First-principles data

Compound & System & Functional & Remark & Result \\
\hline
clean (100)-oriented TiN surface & reaction Ru(acac)2(CO)2 → Ru(acac)(CO)2* + acac* (Ru(acac)2(CO)2 = bis(acetylacetonato)dicarbonylruthenium), A = 1.78 nm², P = 10 Pa & transition-state theory on r2SCAN+rVV10 & this method missed its lab check on sticking probabilities; from a constrained structure, not a true saddle; the adsorbed molecule has a nearly broken bond; with estimated vibrations & log10 of the prefactor of the reaction from the adsorbed state in s⁻¹ (250 °C) 10.8; log10 of the rate constant of the reaction from the adsorbed state in s⁻¹ (250 °C) -25.5 \\
clean (111) surface of copper & bis(ethylcyclopentadienyl)ruthenium adsorbed on a full inhibitor layer of butyl(dimethylamino)dimethylsilane (bound by SiMe2(nBu)(NMe2) → SiC8H20N* + ½ H2; 1.3 per nm²), less one molecule per cell,, lateral cell area: 1.48 nm² & r2SCAN+rVV10 & not checked against measurements & molecular adsorption energy (negative if bound) -1.12 eV \\